DFT results

According to RPBE, the (001) surface of low-temperature covellite (CuS) (slab: large) has an adsorption energy of H by RPBE of -0.35 eV.
According to RPBE, the (11-20) surface of NiAs-type PtSn [P63/mmc] has an adsorption energy of H by RPBE of -0.24 eV, an adsorption energy of CO by RPBE of -0.72 eV and an adsorption energy of H less that of CO by RPBE of 0.48 eV.